First-principles data

VCr2C2 (Cmcm), (001) surface, no spin by r²SCAN+rVV10 -> surface energy σ 2.92 J/m^2
Li4CdO3 (R-3m, rhombohedral), start: r²SCAN by G0W0@r²SCAN -> smallest direct quasiparticle gap from G0W0 on top of r2SCAN 4.90 eV, lowest direct bandgap relative to the fundamental bandgap (one-shot GW from r2SCAN) 0.05 eV
HfZrIr (Pnma, orthorhombic) by r2SCAN meta-GGA -> V/N 20.2 Å³ per atom
PbUO4 (Pbcm, orthorhombic) by HSE06 hybrid DFT -> V/N 15.3 Å³ per atom
ErZnAsSe (P4/nmm, tetragonal), (104) surface by r2SCAN meta-GGA -> surface energy σ 0.51 J/m^2
ErNiGe (Pnma, orthorhombic), (201) surface, without spin polarization by r2SCAN meta-GGA -> surface energy σ 1.53 J/m^2
GdBi3 (P63/mmc, hexagonal) by r²SCAN+rVV10 -> calculated VBM–CBM gap 0.00 eV
MgHg2Cd2Se5 (I-4m2) by r²SCAN+rVV10 -> K0 53 GPa
B2 ScCu, (110) surface by r2SCAN meta-GGA -> surface energy σ 1.41 J/m^2
DyAgSb2 (P4/nmm) by r²SCAN+rVV10 -> G 35 GPa, E 91 GPa
InAsTe3 (P21/m, monoclinic) by vdW-DF-cx -> ΔHf -0.12 eV/atom
GaBi2Te (P4/mmm, tetragonal), (210) surface by r²SCAN+rVV10 (remark: perhaps lowered by a distortion) -> surface energy σ 0.31 J/m^2